Task: estimate the optB88-vdW//rev-vdW-DF2 result for the reaction CH3C(O)NCH2* → CH3C(O)NCH* + H* on Ru(0001) (remark: the same calculation in rev-vdW-DF2 missed its lab check).
Answer: activation energy from the adsorbed reactant 0.59 eV and ETS relative to the gas-phase reactant -2.28 eV

Task: estimate the rev-vdW-DF2 result for the reaction BH* → B* + H* on Mo(110) precovered with 23.2 B per nm² (1.12 nm² cell) (remark: this method missed its lab check on clean surfaces' barriers).
Answer: activation energy from the adsorbed reactant 0.07 eV, transition-state energy relative to the separately adsorbed products 0.54 eV and coverage-induced shift of the transition-state energy from its clean-surface value, both relative to the gas phase -0.77 eV